Relaxed structures from a DFT study of Mo substituting for Al at the Σ3 (111)[1-10] symmetric tilt grain boundary in CsCl-type IrAl

They can include metastable forms and reference structures, such as a clean host or a free molecule. Learned potentials proposed many of the starting structures, and made any amorphous part.

A slab (Al63Ir64Mo), relaxed in r2SCAN with the first 20 atoms held:
128
Lattice="8.4672 0 0 4.2336 7.3328 0 0 0 40.12" pbc="T T F"
Al 5.289 1.839 17.598
Al 9.523 1.839 17.598
Al 7.406 5.506 17.598
Al 11.639 5.506 17.598
Ir 3.172 3.061 18.259
Ir 7.406 3.061 18.259
Ir 5.289 6.728 18.259
Ir 9.523 6.728 18.259
Al 3.172 0.617 19.563
Al 7.406 0.617 19.563
Al 5.289 4.283 19.563
Al 9.523 4.283 19.563
Ir 3.172 3.061 20.841
Ir 7.406 3.061 20.841
Ir 5.289 6.728 20.841
Ir 9.523 6.728 20.841
Al 5.289 1.839 21.519
Al 9.523 1.839 21.519
Al 7.406 5.506 21.519
Al 11.639 5.506 21.519
Ir 3.172 0.617 6.493
Ir 7.406 0.618 6.493
Ir 5.289 4.284 6.493
Ir 9.523 4.284 6.493
Al 5.289 1.838 7.069
Al 9.523 1.838 7.069
Al 7.406 5.505 7.069
Al 11.64 5.505 7.069
Ir 3.172 3.06 8.054
Ir 7.406 3.06 8.054
Ir 5.289 6.727 8.054
Ir 9.523 6.727 8.054
Al 3.172 0.616 8.881
Al 7.406 0.616 8.881
Al 5.289 4.282 8.881
Al 9.523 4.282 8.881
Ir 5.289 1.838 9.761
Ir 9.523 1.838 9.761
Ir 7.406 5.505 9.761
Ir 11.64 5.505 9.761
Al 3.172 3.06 10.567
Al 7.406 3.06 10.567
Al 5.289 6.726 10.567
Al 9.523 6.726 10.567
Ir 3.172 0.616 11.479
Ir 7.406 0.616 11.479
Ir 5.289 4.282 11.479
Ir 9.523 4.282 11.479
Al 5.289 1.837 12.321
Al 9.523 1.837 12.321
Al 7.406 5.504 12.321
Al 11.64 5.504 12.321
Ir 3.172 3.06 13.176
Ir 7.406 3.06 13.176
Ir 5.289 6.726 13.176
Ir 9.523 6.726 13.176
Al 3.172 0.616 14.061
Al 7.406 0.616 14.061
Al 5.289 4.282 14.061
Al 9.523 4.282 14.061
Ir 5.289 1.838 14.891
Ir 9.523 1.838 14.891
Ir 7.406 5.505 14.891
Ir 11.64 5.505 14.891
Al 3.172 3.061 15.764
Al 7.406 3.061 15.764
Al 5.289 6.727 15.764
Al 9.523 6.727 15.764
Ir 3.172 0.617 16.582
Ir 7.406 0.617 16.582
Ir 5.289 4.284 16.582
Ir 9.523 4.284 16.582
Ir 3.173 0.617 22.522
Ir 7.406 0.617 22.522
Ir 5.29 4.284 22.521
Ir 9.522 4.284 22.522
Al 3.173 3.061 23.335
Al 7.406 3.06 23.336
Al 5.289 6.727 23.337
Al 9.523 6.727 23.337
Ir 5.29 1.838 24.215
Ir 9.523 1.838 24.215
Ir 7.406 5.505 24.218
Ir 11.64 5.506 24.216
Al 3.173 0.616 25.042
Al 7.406 0.616 25.046
Al 5.29 4.282 25.042
Al 9.523 4.282 25.042
Ir 3.173 3.06 25.926
Ir 7.406 3.057 25.931
Ir 5.287 6.728 25.931
Ir 9.526 6.728 25.931
Al 5.29 1.837 26.784
Al 9.524 1.837 26.784
Al 7.407 5.504 26.784
Al 11.64 5.503 26.784
Ir 3.173 0.616 27.634
Ir 5.289 4.281 27.634
Ir 9.524 4.281 27.634
Ir 7.407 0.615 27.654
Al 3.173 3.059 28.498
Al 7.407 3.059 28.505
Al 5.29 6.725 28.505
Al 9.523 6.725 28.505
Ir 7.407 5.503 29.346
Ir 1.067 1.843 29.359
Ir 5.279 1.843 29.359
Ir 3.173 5.492 29.36
Al 3.173 0.604 30.238
Al 5.299 4.286 30.238
Al 9.515 4.286 30.238
Al 7.407 0.614 30.274
Ir 7.407 3.081 31.03
Ir 5.31 6.714 31.031
Ir 9.504 6.714 31.031
Ir 3.173 3.058 31.09
Al 5.331 1.814 32.112
Al 9.483 1.814 32.112
Al 11.641 5.55 32.115
Al 7.407 5.502 32.199
Ir 7.407 0.615 32.788
Ir 3.174 0.686 32.77
Ir 5.229 4.246 32.77
Ir 9.585 4.246 32.77
Al 7.407 3.053 33.591
Al 5.285 6.728 33.593
Al 9.529 6.728 33.593
Mo 3.174 3.057 33.661

A slab (Al63Ir64Mo), relaxed in r2SCAN with the first 20 atoms held:
128
Lattice="8.4672 0 0 4.2336 7.3328 0 0 0 40.12" pbc="T T F"
Al 5.289 1.839 17.598
Al 9.523 1.839 17.598
Al 7.406 5.506 17.598
Al 11.639 5.506 17.598
Ir 3.172 3.061 18.259
Ir 7.406 3.061 18.259
Ir 5.289 6.728 18.259
Ir 9.523 6.728 18.259
Al 3.172 0.617 19.563
Al 7.406 0.617 19.563
Al 5.289 4.283 19.563
Al 9.523 4.283 19.563
Ir 3.172 3.061 20.841
Ir 7.406 3.061 20.841
Ir 5.289 6.728 20.841
Ir 9.523 6.728 20.841
Al 5.289 1.839 21.519
Al 9.523 1.839 21.519
Al 7.406 5.506 21.519
Al 11.639 5.506 21.519
Mo 3.172 3.054 5.478
Ir 7.406 0.615 6.459
Ir 3.172 0.77 6.471
Ir 5.152 4.204 6.468
Ir 9.66 4.204 6.468
Al 7.406 5.501 6.926
Al 5.349 1.804 7.034
Al 9.463 1.804 7.034
Al 11.639 5.572 7.03
Ir 7.406 3.119 8.01
Ir 5.34 6.696 8.009
Ir 9.472 6.696 8.009
Ir 3.172 3.059 8.098
Al 7.406 0.616 8.846
Al 3.172 0.6 8.909
Al 5.303 4.29 8.906
Al 9.509 4.29 8.907
Ir 1.07 1.847 9.749
Ir 5.275 1.847 9.749
Ir 3.172 5.488 9.748
Ir 7.406 5.505 9.758
Al 7.406 3.055 10.543
Al 5.285 6.729 10.543
Al 9.527 6.729 10.543
Al 3.172 3.06 10.646
Ir 7.406 0.616 11.448
Ir 3.172 0.608 11.485
Ir 5.296 4.287 11.484
Ir 9.516 4.287 11.484
Al 5.293 1.836 12.318
Al 9.518 1.836 12.318
Al 7.406 5.505 12.319
Al 11.639 5.51 12.318
Ir 3.172 3.061 13.19
Ir 7.406 3.055 13.171
Ir 5.284 6.73 13.17
Ir 9.527 6.73 13.17
Al 3.172 0.614 14.064
Al 7.406 0.617 14.054
Al 5.291 4.285 14.064
Al 9.52 4.285 14.064
Ir 5.29 1.839 14.89
Ir 9.522 1.839 14.89
Ir 7.406 5.506 14.888
Ir 11.639 5.506 14.891
Al 3.172 3.061 15.771
Al 7.406 3.06 15.762
Al 5.288 6.728 15.762
Al 9.524 6.728 15.762
Ir 3.172 0.616 16.582
Ir 7.406 0.618 16.579
Ir 5.29 4.285 16.583
Ir 9.521 4.285 16.582
Ir 3.172 0.617 22.524
Ir 7.406 0.617 22.523
Ir 5.289 4.283 22.524
Ir 9.523 4.283 22.524
Al 3.172 3.06 23.343
Al 7.406 3.06 23.337
Al 5.289 6.726 23.338
Al 9.522 6.726 23.338
Ir 5.289 1.838 24.216
Ir 9.522 1.838 24.216
Ir 7.406 5.504 24.217
Ir 11.639 5.504 24.216
Al 3.172 0.618 25.048
Al 7.406 0.615 25.048
Al 5.286 4.28 25.048
Al 9.525 4.28 25.048
Ir 3.172 3.058 25.936
Ir 7.406 3.06 25.925
Ir 5.29 6.724 25.925
Ir 9.521 6.724 25.925
Al 5.287 1.837 26.79
Al 9.524 1.837 26.79
Al 7.406 5.502 26.796
Al 11.639 5.5 26.79
Ir 3.172 0.619 27.634
Ir 7.406 0.613 27.633
Ir 5.284 4.276 27.635
Ir 9.528 4.276 27.635
Al 7.406 3.06 28.499
Al 5.292 6.722 28.499
Al 9.519 6.722 28.499
Al 3.172 3.057 28.571
Ir 5.296 1.829 29.352
Ir 9.515 1.829 29.352
Ir 7.406 5.502 29.363
Ir 11.639 5.511 29.352
Al 3.172 0.618 30.242
Al 5.284 4.277 30.242
Al 9.527 4.277 30.242
Al 7.405 0.613 30.273
Ir 7.405 3.034 31.006
Ir 5.269 6.735 31.009
Ir 9.542 6.735 31.009
Ir 3.172 3.057 31.1
Al 1.081 1.851 32.128
Al 5.263 1.851 32.128
Al 3.172 5.47 32.129
Al 7.405 5.503 32.132
Ir 3.172 0.564 32.697
Ir 5.334 4.306 32.696
Ir 9.477 4.306 32.696
Ir 7.405 0.613 32.79
Al 7.405 3.061 33.576
Al 5.292 6.719 33.578
Al 9.519 6.719 33.578
